Q: What does PET-OMat-S (machine-learned potential) give for LaHf2Ni (space group P4/mmm)?
A: The shear modulus (Hill average) is 31.46 GPa, the Young's modulus (Hill average) is 82.74 GPa, the elastic constant C11 is 137.0 GPa, the elastic constant C12 is 45.57 GPa, the elastic constant C13 is 52.72 GPa and the elastic constant C33 is 99.90 GPa.

Task: estimate the EAM (force field) result for Ag9Au (space group P4/mmm).
Answer: shear modulus (Hill average) 30.89 GPa, Young's modulus (Hill average) 84.52 GPa, elastic constant C11 163.4 GPa, elastic constant C12 65.23 GPa, elastic constant C13 94.88 GPa and elastic constant C33 125.0 GPa

Task: estimate the PET-OMat-S (machine-learned potential) result for TaWV2C4 (space group P3m1).
Answer: shear modulus (Hill average) 165.2 GPa, Young's modulus (Hill average) 422.1 GPa, elastic constant C11 544.1 GPa, elastic constant C12 177.4 GPa, elastic constant C13 171.6 GPa and elastic constant C33 738.2 GPa

Task: estimate the PET-OMAD-S (machine-learned potential) result for TiMo3 (space group P4/mmm).
Answer: shear modulus (Hill average) 63.18 GPa, Young's modulus (Hill average) 172.0 GPa, elastic constant C11 334.7 GPa, elastic constant C12 146.9 GPa, elastic constant C13 145.9 GPa and elastic constant C33 311.5 GPa

Task: estimate the PET-OMat-S (machine-learned potential) result for ZnZr3 (space group P-6m2).
Answer: shear modulus (Hill average) 21.21 GPa, Young's modulus (Hill average) 58.42 GPa, elastic constant C11 99.94 GPa, elastic constant C12 60.70 GPa, elastic constant C13 69.11 GPa and elastic constant C33 122.2 GPa

Task: estimate the PET-OMAD-S (machine-learned potential) result for TaNb2W2Ru (space group Cmmm).
Answer: shear modulus (Hill average) 67.51 GPa, Young's modulus (Hill average) 184.3 GPa, Poisson's ratio (Hill average) 0.365, longitudinal speed of sound in a polycrystal 4.712 km/s, transverse speed of sound in a polycrystal 2.172 km/s and elastic Debye temperature 288.1 K

Q: What does PET-OMat-S (machine-learned potential) give for HfCu3S4 (space group P-43m)?
A: The shear modulus (Hill average) is 20.29 GPa, the Young's modulus (Hill average) is 51.15 GPa, the elastic constant C11 is 80.31 GPa, the elastic constant C12 is 13.22 GPa, the elastic constant C44 is 14.32 GPa and the Poisson's ratio (Hill average) is 0.260.

Q: What does PET-MAD-S 1.6 (machine-learned potential) give for ZrPdGeSi (space group Pmn21)?
A: The shear modulus (Hill average) is 48.19 GPa, the Young's modulus (Hill average) is 128.8 GPa, the Poisson's ratio (Hill average) is 0.337, the longitudinal speed of sound in a polycrystal is 5.073 km/s, the transverse speed of sound in a polycrystal is 2.519 km/s and the elastic Debye temperature is 331.9 K.